DFT results

Crystal, Symmetry, Method, Remark, E_f [eV atom⁻¹]
Rh4As4Se3S, R3, r2SCAN+rVV10, doubtful: it includes the strain energy of another functional's geometry, -0.69
ordered Sn0.25Si0.75, "Pmmn, orthorhombic", RPA@r2SCAN, -, 0.09
BaCd2C3N6, "C2/m, monoclinic", PET-MAD-S 1.6 (machine-learned potential), -, -0.36
AgCu2Al, "P-6m2, hexagonal", TPSS, doubtful: it includes the strain energy of another functional's geometry, -0.03
Rb3KI4, Cmmm, PET-MAD-S 1.6 (machine-learned potential), -, -1.85
Sr2Cu2Ag, "Immm, orthorhombic", optB86b-vdW, doubtful: it includes the strain energy of another functional's geometry, -0.13
BaSr2Pb3S6, "C2/m, monoclinic", LDA, doubtful: it includes the strain energy of another functional's geometry, -1.41
Sr3CaS4, Cmmm, r2SCAN+D3(BJ)-ATM, -, -2.55
TiNb2Sb, "P4_2/mmc, tetragonal", optB88-vdW, doubtful: it includes the strain energy of another functional's geometry, -0.25
ZrNiSi, "I4/mmm, tetragonal", MS2, doubtful: it includes the strain energy of another functional's geometry, -0.79
LaIrZn, P-6m2, optB88-vdW, -, -0.56
ScIn2, "P6/mmm, hexagonal", HSE06, doubtful: it includes the strain energy of another functional's geometry, -0.35
Zr2RuIn, "P4/mmm, tetragonal", HSE06, -, -0.54
LaRuRh2B, "P4/mmm, tetragonal", MACE-MPA-0 (machine-learned potential), -, -0.52
Ru3P2, "P-3m1, trigonal", RPA@r2SCAN, -, -0.44
Hf3ZrNb2N6, P-6m2, SCAN, doubtful: it includes the strain energy of another functional's geometry, -1.66
La2O, P63mc, MS-PBEl, -, -1.70
RbCuAg2TeSe, "Cm, monoclinic", r²SCAN, -, -0.45
YCu3Ge, "P4mm, tetragonal", rev-vdW-DF2, -, -0.32
AlB4P4Sb, "I-4, tetragonal", LDA, doubtful: it includes the strain energy of another functional's geometry, -0.20
TaTiC2, Pmmn, LDA, -, -0.86
In5GaP5As, "Pmm2, orthorhombic", PBEsol, -, -0.22
Ba2NbO4, "I4/mmm, tetragonal", SCAN+rVV10, -, -3.14
Ge2PtSe5S, "Cm, monoclinic", rVV10, -, -0.24